We ran RPBE on r2SCAN geometries on one impact of a neutral 25 eV H atom on clean (100) surface of silicon with buckled dimers in a p(2×2) arrangement (normally incident on a substrate at 0 K, aimed 0.1 Å off the outermost silicon atom, along a line 0.10 Å from top-layer silicon and 1.82 Å from silicon 1.4 Å beneath the top, when the projectile experiences its largest force) (remark: not checked against measurements; the pseudopotentials make the closest collision's repulsion too low; one trajectory, not a mean) and found that its system potential energy measured from that of the unperturbed target and the free projectile is 24.07 eV.
When one impact of a neutral 14.3 eV Xe atom on bare Pt(111) (incident at 45° from the normal, on a line that passes 1.84 Å from Pt at the top and 1.91 Å from Pt at the top, slab at 0 K, at the moment of the greatest force on the projectile) is calculated with PBEsol on r2SCAN geometries (remark: not checked against measurements; one trajectory, not a mean), the system potential energy measured from that of the unperturbed target and the free projectile is 4.04 eV.